Simulation summary

crystal	symmetry	functional	result
Cu2HgSiTeS3	Cm	r2SCAN	mean Bader basin volume (Cu) 14.6 Å³; mean Bader basin volume (Hg) 24.9 Å³; mean Bader basin volume (Si) 8.4 Å³; mean Bader basin volume (Te) 32.7 Å³; mean Bader basin volume (S) 25.0 Å³
orthorhombic BiCr2GeO8	Cmmm, no. 65	r2SCAN+U	mean Bader basin volume (Bi) 12.2 Å³; mean Bader basin volume (Cr) 7.4 Å³; mean Bader basin volume (Ge) 6.1 Å³; mean Bader basin volume (O) 11.7 Å³
monoclinic PrCuSe2	P2_1/c, no. 14	r2SCAN	mean Bader basin volume (Pr) 20.1 Å³; mean Bader basin volume (Cu) 14.2 Å³; mean Bader basin volume (Se) 28.6 Å³
monoclinic Sr2Ag2In3	C2/m, no. 12	r2SCAN	mean Bader basin volume (Sr) 21.5 Å³; mean Bader basin volume (Ag) 27.1 Å³; mean Bader basin volume (In) 30.6 Å³
orthorhombic PrRh2Sn4	Pnma, no. 62	r2SCAN	mean Bader basin volume (Pr) 20.8 Å³; mean Bader basin volume (Rh) 21.2 Å³; mean Bader basin volume (Sn) 21.9 Å³
M'-LuTaO4	P2/c, no. 13	r2SCAN	mean Bader basin volume (Lu) 11.4 Å³; mean Bader basin volume (Ta) 9.3 Å³; mean Bader basin volume (O) 12.7 Å³
rhombohedral Ba3La3YSe8	R-3m, no. 166	r2SCAN+rVV10	mean Bader basin volume (Ba) 28.5 Å³; mean Bader basin volume (La) 23.2 Å³; mean Bader basin volume (Y) 15.7 Å³; mean Bader basin volume (Se) 39.2 Å³
monoclinic BaAgSn2Se6	C2/c, no. 15	r2SCAN+rVV10	mean Bader basin volume (Ag) 19.6 Å³; mean Bader basin volume (Ba) 29.1 Å³; mean Bader basin volume (Sn) 19.8 Å³; mean Bader basin volume (Se) 34.1 Å³
tetragonal La2PtGa8	P4/mmm, no. 123	r2SCAN	mean Bader basin volume (La) 21.3 Å³; mean Bader basin volume (Pt) 23.5 Å³; mean Bader basin volume (Ga) 20.0 Å³
KC2O2N7	P21/c	r2SCAN	mean Bader basin volume (K) 20.6 Å³; mean Bader basin volume (C) 5.6 Å³; mean Bader basin volume (O) 17.1 Å³; mean Bader basin volume (N) 14.1 Å³
tetragonal Fe2CoIr9	P4/mmm, no. 123	r2SCAN	mean Bader basin volume (Fe) 9.0 Å³; mean Bader basin volume (Co) 9.2 Å³; mean Bader basin volume (Ir) 15.3 Å³
tetragonal Sc2MgSi2	P4/mbm, no. 127	r2SCAN	mean Bader basin volume (Sc) 12.4 Å³; mean Bader basin volume (Mg) 9.6 Å³; mean Bader basin volume (Si) 29.4 Å³